1. ordered ZnS0.5Se0.5 (space group I-42d), +1% biaxial strain in the (110) plane: PBEsol lowest zone-center optical phonon frequency (negative if imaginary) 76.63 cm⁻¹
2. ordered Hg0.4Zn0.6S (space group R3m), +1% uniaxial strain along [11-20]: HSE06 lowest zone-center optical phonon frequency (negative if imaginary) 25.19 cm⁻¹